DFT results

According to rev-vdW-DF2//r2SCAN+rVV10, the reaction [I]* + HfCl4 → Cl* + [I]HfCl3 at a full inhibitor layer of iodoethane (bound by EtI → C2H4* + I* + ½ H2; 2.5 per nm²) on clean Ru(0001) surface (1.57 nm² cell) (remark: not checked against measurements) has a reaction energy between isolated reactants and isolated products of 1.34 eV.